Formula, Case, Method, Remark, Result
"reaction in which OH⁻, accompanied by N(CH3)4⁺, splits the Si–N bond of the silicon nitride model fragment Si(NH2)(OH)2-NH2 in an aqueous medium", "explicit solvation by 3 extra waters, 1 molar etchant in preassociated form, associative channel", ωB97M-V/C-PCM//B3LYP-D4, this method missed its lab check; the change with temperature is unreliable; ωB97M-V's Si-N barriers are far below those from measured etch rates, "log10 of the Eyring rate per bond in s⁻¹ (80 °C, 1 mol/L of preassociated etchant) 4.8"
aqueous-phase reaction of HF with SiH(SiH3)2-SiH3 (Si cluster model) that breaks the Si-Si bond, "microsolvated by 2 additional H2O, c(etchant) = 1 mol/L, direct path without an adduct", ωB97M-V/C-PCM//B3LYP-D4, this method missed its lab check; the change with temperature is unreliable, "log10 of the Eyring rate per bond in s⁻¹ (80 °C, 1 mol/L of etchant) -10.9"
HF-mediated oxidation of the Ge-H linkage of cluster Ge(SiH3)3-H (SiGe model) by H2O2 in H2O, "1 mol dm⁻³ preassociated etchant, 3 further water molecules treated explicitly, oxidation in one elementary step", ωB97M-V/C-PCM//B3LYP-D4, "this method missed its lab check; the change with temperature is unreliable; B3LYP-D4 and ωB97M-V disagree, so the saddle may be misplaced; probably too high, as this functional overestimates saddles with a long O-O bond; ωB97M-V's barriers for Ge and SiGe are far above those from measured etch rates", "log10 of the Eyring rate per bond in s⁻¹ (80 °C, 1 mol/L of preassociated etchant) -11.3"
Ge-Ge bond oxidation by aqueous H2SO5 in wet etching of germanium (modeled as a GeH(OH)2-GeH3 cluster), "multi-step oxidation pathway, 3 extra explicit waters, 1 mol L⁻¹ pre-associated etchant", LC-ωPBE-D3(BJ)/SMD//B3LYP-D4, "this method missed its lab check; the change with temperature is unreliable; B3LYP-D4 and ωB97M-V disagree, so the saddle may be misplaced; ωB97M-V's barriers for Ge and SiGe are far above those from measured etch rates", "log10 of the Eyring rate per bond in s⁻¹ (80 °C, 1 mol/L of preassociated etchant) -6.7; log10 of the Eyring rate per bond in s⁻¹ (130 °C, 1 mol/L of preassociated etchant) -5.5"